ordered Li2S0.5Se0.5 [No. 166] / GGA-PBEsol / heat of formation: -1.3 eV per atom
ordered SrHg2Al0.5In0.5Si [No. 5] / rMS-RPBEl / heat of formation: -0.3 eV per atom
ordered MgSb1.5As0.5 [No. 5] / GGA-PBEsol / heat of formation: -0.2 eV per atom
Na2GeTeO6 [No. 148] / r²SCAN / heat of formation: -1.6 eV per atom